According to PBEsol + Landauer transport, N at the Σ7 (321) symmetric tilt boundary with a [-111] tilt axis in fcc iridium (interstitial dopant, areal concentration 3.62×10¹⁸ m⁻²) (remark: the same calculation in r2SCAN missed its lab check on pure metals' clean boundaries; may not be converged) has a solute-induced increase in specific grain boundary resistance of -0.055 fΩ m², a Sharvin-corrected specific resistance of 0.669 fΩ m², an average electron reflection coefficient of 57.4 % and an area-normalised Landauer conductance, G/A of 0.8586 ×10¹⁵ S/m².